FeAsTe in P2₁/c, NM calculation | r2SCAN | ρ: 7.98 g cm⁻³ | cohesive energy per atom: 3.38 eV atom⁻¹; vs measured: FeAsTe (arsenopyrite type, P21/c): density 7.98 g/cm³ (298 K, X-ray density)
SrMn₂SiP in P4/mmm | r2SCAN | ρ: 4.41 g cm⁻³ | cohesive energy per atom: 3.96 eV atom⁻¹ | DOS at EF: 0.17 per eV per atom
MnBrCl in Pmn2₁ | a study of an altermagnet's splitting in HSE06 (with r2SCAN's k-mesh correction) (remark: from a coarse k-mesh) | HSE06-calculated average altermagnetic (AM) splitting of opposite-spin bands: 0.073 eV
Na₅Co₇F₂₄ in P1̄ | r2SCAN+U | ρ: 3.68 g cm⁻³
Rb₃Au₃PbSb in R3m | PBE | formation energy: -0.3 eV atom⁻¹
rubidium niobate (RbNbO₃) in P4mm | r2SCAN+rVV10 | ρ: 5.54 g cm⁻³ | signed distance to the hull of all other phases (positive above): -56 meV atom⁻¹ | cohesive energy per atom: 5.99 eV atom⁻¹
Re3Te4Cl in P-1 | r2SCAN+rVV10 | ρ: 9.02 g cm⁻³ | cohesive energy per atom: 4.73 eV atom⁻¹
B2 ScMg in Pm-3m | PBE | volume per atom: 23 Å^3/atom
YCu2O4 in C2/c | PBE | max. atomic moment: 0.40 μB | saturation magnetization: 0.00 T | unsigned degree of spin polarisation at EF: 0.0 % | energy of the lowest non-ferromagnetic order relative to the ferromagnetic state: -1 meV per magnetic atom
ZnIn3SnN5 in Cm | r2SCAN | magnetic moment: 0.0 μB/atom
LuCu₅S₄ in C2/c | r2SCAN | magnetic moment: 0.0 μB/atom
Rb₂CeI₆ in P3̄m1 | r2SCAN+rVV10 | formation energy: -1.5 eV atom⁻¹